Within r2SCAN, an O atom (bonded to 1 In and 2 Zn; to 2 In and 2 Zn without the defect; 2.90 Å from the defect) at an O vacancy (charge 0; the missing O was bonded to 1 In and 2 Zn; nearest metals In at 1.2 Å, Zn at 1.8 Å, Zn at 1.8 Å, In at 3.4 Å and Zn at 3.5 Å) in non-crystalline In-Zn oxide of metal composition In:Zn = 1:1 (remark: not checked against measurements; a learned potential made the glass; with the core hole its sign may differ) is found to have an O 1s binding energy shift without final-state effects, relative to the O average in the defect-free film of -0.37 eV and an O 1s binding energy shift without final-state effects, relative to the same atom in the absence of the defect of -0.42 eV.
An O atom (bonded to 2 In and 1 Ga; to 1 In and 2 Ga without the defect; 2.45 Å from the defect) at interstitial H (charge -1; as H on metal; nearest metals Ga at 1.5 Å, In at 2.5 Å, Ga at 2.8 Å, Ga at 2.9 Å and Ga at 3.2 Å) in non-crystalline In-Ga oxide of metal composition In:Ga = 1:5 was studied in r2SCAN (remark: not checked against measurements; a learned potential made the glass; usually not the lowest form at this charge; without the cell's charged background, about 0.2 eV higher per unit of positive charge; with the core hole its sign may differ), where its O 1s binding energy shift without final-state effects, relative to the O average in the defect-free film equals 0.03 eV and its O 1s binding energy shift without final-state effects, relative to the same atom in the absence of the defect equals -0.41 eV.
Within r2SCAN, an O atom (bonded to 1 In and 2 Ga; 2.95 Å from the defect) at an O vacancy holding two H (charge +2; as one H on metal and a hydroxyl; the missing O was bonded to 1 In and 2 Ga; nearest metals Ga at 1.8 Å, Ga at 2.0 Å, In at 2.6 Å, In at 3.3 Å and In at 3.3 Å) in non-crystalline In-Ga oxide of metal composition In:Ga = 2:1 (remark: not checked against measurements; a learned potential made the glass; includes a lasting rearrangement of the glass; without the cell's charged background, about 0.2 eV higher per unit of positive charge; with the core hole its sign may differ) is found to have an O 1s binding energy shift without final-state effects, relative to the O average in the defect-free film of -0.26 eV and an O 1s binding energy shift without final-state effects, relative to the same atom in the absence of the defect of 0.09 eV.
An O atom (bonded to 4 In; 3.68 Å from the defect) at an O vacancy (charge +2; the missing O was bonded to 4 In; nearest metals In at 2.1 Å, In at 2.4 Å, In at 2.4 Å, In at 2.7 Å and In at 3.6 Å) in amorphous mixed oxide of indium, gallium and zinc in the atomic proportions 10:1:1 was studied in r2SCAN (remark: not checked against measurements; a learned potential made the glass; without the cell's charged background, about 0.2 eV higher per unit of positive charge; with the core hole its sign may differ), where its O 1s binding energy shift without final-state effects, relative to the O average in the defect-free film equals 0.10 eV and its O 1s binding energy shift without final-state effects, relative to the same atom in the absence of the defect equals 0.00 eV.
An O atom (bonded to 2 Ga and 1 Zn; 2.57 Å from the defect) at interstitial H (charge -1; as H on metal; nearest metals Zn at 1.7 Å, Zn at 1.7 Å, Zn at 2.6 Å, Ga at 2.7 Å and Zn at 2.7 Å) in non-crystalline Ga-Zn oxide of metal composition Ga:Zn = 1:2 was studied in r2SCAN (remark: not checked against measurements; a learned potential made the glass; usually not the lowest form at this charge; without the cell's charged background, about 0.2 eV higher per unit of positive charge; with the core hole its sign may differ), where its O 1s binding energy shift without final-state effects, relative to the O average in the defect-free film equals 0.03 eV and its O 1s binding energy shift without final-state effects, relative to the same atom in the absence of the defect equals -0.11 eV.
An O atom (bonded to 1 In, 1 Ga and 2 Zn; 2.68 Å from the defect) at an O vacancy holding one H (charge -1; as H on metal; the missing O was bonded to 3 In and 1 Zn; nearest metals In at 2.1 Å, Zn at 2.3 Å, In at 2.4 Å, In at 2.4 Å and In at 3.1 Å) in amorphous mixed oxide of indium, gallium and zinc in the atomic proportions 1:3:6 was studied in r2SCAN (remark: not checked against measurements; a learned potential made the glass; it may ionize in a larger cell; metals trap two of the electrons, and in HSE06 such forms are almost never as stable as charge +1; without the cell's charged background, about 0.2 eV higher per unit of positive charge; with the core hole its sign may differ), where its O 1s binding energy shift without final-state effects, relative to the O average in the defect-free film equals -0.04 eV and its O 1s binding energy shift without final-state effects, relative to the same atom in the absence of the defect equals -0.08 eV.
An O atom (bonded to 2 Ga and 1 Zn; 2.32 Å from the defect) at interstitial H (charge -1; as a hydroxyl; nearest metals Ga at 2.4 Å, Ga at 2.5 Å, Zn at 2.8 Å, Ga at 2.9 Å and Ga at 3.0 Å) in non-crystalline Ga-Zn oxide of metal composition Ga:Zn = 5:1 was studied in r2SCAN (remark: not checked against measurements; a learned potential made the glass; metals trap two of the electrons; includes a lasting rearrangement of the glass; without the cell's charged background, about 0.2 eV higher per unit of positive charge; with the core hole its sign may differ), where its O 1s binding energy shift without final-state effects, relative to the O average in the defect-free film equals -0.46 eV and its O 1s binding energy shift without final-state effects, relative to the same atom in the absence of the defect equals 0.18 eV.
An O atom (neighbours Ga at 1.83 Å (which has 4 O), Ga at 1.99 Å (5 O), Zn at 2.09 Å (4 O); 3.23 Å from the defect) at an O vacancy (charge 0; the missing O was bonded to 2 Ga and 1 Zn; nearest metals Zn at 1.3 Å, Ga at 1.5 Å, Ga at 2.9 Å, Ga at 3.2 Å and Ga at 3.3 Å) in amorphous mixed oxide of indium, gallium and zinc in the atomic proportions 1:4:1 was studied in r2SCAN (remark: not checked against measurements; a learned potential made the glass; with the core hole its sign may differ), where its O 1s binding energy shift without final-state effects, relative to the O average in the defect-free film equals -0.22 eV and its O 1s binding energy shift without final-state effects, relative to the same atom in the absence of the defect equals -0.59 eV.
An O atom (bonded to 2 Ga; 3.70 Å from the defect) at an O vacancy (charge +2; the missing O was bonded to 2 Ga and 1 Zn; nearest metals Ga at 1.8 Å, Zn at 2.3 Å, Ga at 2.4 Å, Ga at 3.1 Å and Ga at 3.1 Å) in non-crystalline Ga-Zn oxide of metal composition Ga:Zn = 2:1 was studied in r2SCAN (remark: not checked against measurements; a learned potential made the glass; without the cell's charged background, about 0.2 eV higher per unit of positive charge; with the core hole its sign may differ), where its O 1s binding energy shift without final-state effects, relative to the O average in the defect-free film equals 0.01 eV and its O 1s binding energy shift without final-state effects, relative to the same atom in the absence of the defect equals -0.01 eV.
An O atom (bonded to 2 In and 2 Zn; 3.69 Å from the defect) at an O vacancy holding one H (charge +1; as H on metal; the missing O was bonded to 3 In and 1 Zn; nearest metals In at 2.1 Å, Zn at 2.4 Å, In at 2.6 Å, In at 2.7 Å and In at 3.0 Å) in non-crystalline In-Zn oxide of metal composition In:Zn = 2:1 was studied in r2SCAN (remark: not checked against measurements; a learned potential made the glass; includes a lasting rearrangement of the glass; without the cell's charged background, about 0.2 eV higher per unit of positive charge; with the core hole its sign may differ), where its O 1s binding energy shift without final-state effects, relative to the O average in the defect-free film equals -0.48 eV and its O 1s binding energy shift without final-state effects, relative to the same atom in the absence of the defect equals 0.21 eV.
Within r2SCAN, an O atom (bonded to 2 In, 1 Ga and 1 Zn; 3.53 Å from the defect) at an O vacancy (charge +2; the missing O was bonded to 2 In and 1 Ga; nearest metals In at 2.2 Å, Ga at 2.8 Å, In at 3.0 Å, Zn at 3.2 Å and Ga at 3.3 Å) in amorphous In-Ga-Zn oxide (In:Ga:Zn = 1:3:2) (remark: not checked against measurements; a learned potential made the glass; without the cell's charged background, about 0.2 eV higher per unit of positive charge; with the core hole its sign may differ) is found to have an O 1s binding energy shift without final-state effects, relative to the O average in the defect-free film of 0.04 eV and an O 1s binding energy shift without final-state effects, relative to the same atom in the absence of the defect of -0.06 eV.
An O atom (bonded to 3 Ga; 3.29 Å from the defect) at an O vacancy (charge +2; the missing O was bonded to 3 Ga; nearest metals Ga at 1.7 Å, Ga at 2.1 Å, Ga at 2.8 Å, Ga at 3.1 Å and Ga at 3.6 Å) in amorphous-phase Ga2O3 was studied in r2SCAN (remark: not checked against measurements; a learned potential made the glass; includes a lasting rearrangement of the glass; without the cell's charged background, about 0.2 eV higher per unit of positive charge; with the core hole its sign may differ), where its O 1s binding energy shift without final-state effects, relative to the O average in the defect-free film equals 1.42 eV and its O 1s binding energy shift without final-state effects, relative to the same atom in the absence of the defect equals 0.37 eV.